Task: estimate the HSE06 ΔSCF on r²SCAN+rVV10 geometries result for a surface Si atom (bonded to 3 Si, and to Cl of the adsorbate; 3.1 Å below the adsorbate-free surface's top heavy atom) beside reacted ClF3 (split into Cl (on Si) and 3 × F (on Si)) on Cl-covered Si(100)-p(2×1) with all dimers doubly occupied (one Cl per dimer Si) (surface coverage 0.85 nm⁻²) (remark: other products may be lower).
Answer: BE(Si 2p3/2) relative to E_vac of the surface prior to adsorption (single-line experimental calibration) 105.89 eV and silicon 2p3/2 core-electron binding energy shift (ΔCEBE) from the same level in the substrate 0.82 eV

Q: What does PBEsol ΔSCF on r²SCAN+rVV10 geometries give for a surface Si atom (bonded to 4 Ni and Si, and to C of the adsorbate; 0.2 Å above the adsorbate-free surface's top heavy atom) beside reacted AlMe2(OiPr) (split into C4H10AlO (on Ni and Si) and CH3 (on Si)) on clean NiSi(010) surface (indexed in Pnma with b as the shortest axis) (surface coverage 0.44 nm⁻²) (remark: its lab check passed, but had no case like this; the thin slab distorts; the surface is metastable, as it has a lower form; other products may be lower)?
A: The Si 2p3/2 BE (vs. EF, one-point calibration to experiment) is 99.53 eV and the silicon 2p3/2 core-electron binding energy shift (ΔCEBE) from the same level in the substrate is -0.24 eV.

Task: estimate the PBEsol ΔSCF on r²SCAN+rVV10 geometries result for a surface Si atom (bonded to 3 O, and to Cl of the adsorbate; 1.5 Å below the adsorbate-free surface's top heavy atom) beside reacted Si2Cl6 (split into Cl5Si2 (on O) and Cl (on Si)) on dried amorphous SiO2, with strained, exposed Si and 1.4 free OH per nm² (coverage 0.69 per nm²) (remark: its lab check passed, but had no case like this; one small patch, and a learned potential made the glass; the surface is metastable, as it has a lower form; other products may be lower).
Answer: BE(Si 2p3/2) relative to E_vac of the surface prior to adsorption (single-line experimental calibration) 108.81 eV and silicon 2p3/2 core-electron binding energy shift (ΔCEBE) from the same level in the substrate 0.24 eV

Q: What does r²SCAN ΔSCF on r²SCAN+rVV10 geometries give for a surface Si atom (bonded to 3 N, and to N of the adsorbate; 1.3 Å below the adsorbate-free surface's top heavy atom) beside intact adsorbed Hf(NMe2)4 on a-Si3N4 with 4.3 NH2 sites and 4.3 NH sites per nm² of surface (surface coverage 0.86 nm⁻²) (remark: its lab check passed, but had no case like this; one small patch, and a learned potential made the glass; the surface is metastable, as it has a lower form; a bond of the surface opens)?
A: The BE(Si 2p3/2) relative to E_vac of the surface prior to adsorption (single-line experimental calibration) is 106.04 eV, the silicon 2p3/2 core-electron binding energy shift (ΔCEBE) from the same level in the substrate is 0.80 eV, the initial-state contribution to the substrate-referenced silicon 2p3/2 binding-energy shift is 0.74 eV and the Si 2p3/2 final-state shift vs. the substrate line is 0.06 eV.

Task: estimate the r²SCAN ΔSCF on r²SCAN+rVV10 geometries result for a surface Si atom (bonded to 3 Co and 3 Si, and to Cl of the adsorbate; level with the adsorbate-free surface's top heavy atom; one of 2 alike) beside intact adsorbed AlCl3 on uncovered (111) face of CoSi2 with a terminal silicon–cobalt–silicon trilayer (surface coverage 0.91 nm⁻²) (remark: its lab check passed, but had no case like this).
Answer: Si 2p3/2 BE (vs. EF, one-point calibration to experiment) 99.56 eV, silicon 2p3/2 core-electron binding energy shift (ΔCEBE) from the same level in the substrate 0.17 eV, initial-state contribution to the substrate-referenced silicon 2p3/2 binding-energy shift 0.27 eV and Si 2p3/2 final-state shift vs. the substrate line -0.10 eV

Q: What does RPBE ΔSCF on r²SCAN+rVV10 geometries give for a Si atom (bonded to 3 Cl and Si; one of 2 alike) of intact adsorbed Si2Cl6 on clean RuAl(110) slab (surface coverage 1.00 nm⁻²) (remark: its lab check passed, but had no case like this; at best metastable, as a reacted form is lower)?
A: The Si 2p3/2 BE (vs. EF, one-point calibration to experiment) is 102.51 eV.

Q: What does PBEsol ΔSCF on r²SCAN+rVV10 geometries give for a Si atom (bonded to 2 H and 2 N, and to O of the surface) of intact adsorbed SiH2(NEt2)2 on clean α-Al2O3(0001) slab (surface coverage 0.73 nm⁻²) (remark: its lab check passed, but had no case like this; partly dissociated, with a bond stretched by over 18%)?
A: The BE(Si 2p3/2) relative to E_vac of the surface prior to adsorption (single-line experimental calibration) is 106.38 eV.

Task: estimate the PBEsol ΔSCF on r²SCAN+rVV10 geometries result for a surface Si atom (bonded to Si and 4 Ti, and to Ta of the adsorbate; 0.1 Å below the adsorbate-free surface's top heavy atom; one of 2 alike) beside reacted TaCl5 (split into Cl4Ta (on Si and Ti) and Cl (on Ti)) on TiSi2(001) (Strukturbericht C54, clean surface) (surface coverage 0.64 nm⁻²) (remark: its lab check passed, but had no case like this; the thin slab distorts; the surface is metastable, as it has a lower form; other products may be lower).
Answer: Si 2p3/2 BE (vs. EF, one-point calibration to experiment) 99.24 eV and silicon 2p3/2 core-electron binding energy shift (ΔCEBE) from the same level in the substrate 0.09 eV

Task: estimate the r²SCAN ΔSCF on r²SCAN+rVV10 geometries result for a surface Si atom (bonded to 4 N; 3.4 Å below the surface's top heavy atom) of amorphous Si2N2O with 1.7 NH2, 3.4 OH and 3.4 NH per nm² (remark: its lab check passed, but had no case like this; one small patch, and a learned potential made the glass; the surface is metastable, as it has a lower form).
Answer: Si 2p3/2 BE (vs. E_vac, one-point calibration to experiment) 106.84 eV, silicon 2p3/2 core-electron binding energy shift (ΔCEBE) from the same level in the substrate 0.18 eV, initial-state contribution to the substrate-referenced silicon 2p3/2 binding-energy shift 0.39 eV and Si 2p3/2 final-state shift vs. the substrate line -0.21 eV